DFT results

1. SiHMe3 adsorbed on chlorinated monoclinic HfO2(-111), with 2.3 terminal Cl and 6.9 bridging Cl per nm², coverage 0.76 per nm², intact: r²SCAN+rVV10 d_min(H_ads···Hf_surf), nonbonded 3.25 angstrom